First-principles data

| formula | space group | functional | mean distance between the sulfur site and the 2 closest atoms [Å] |
|---|---|---|---|
| TiSiS4 | P2 | GGA-PBE | 2.200 |
| S$_2$Si | C2 | GGA-PBEsol | 2.146 |
| S$_{10}$Ta$_3$V | Cm | GGA-PBEsol | 2.331 |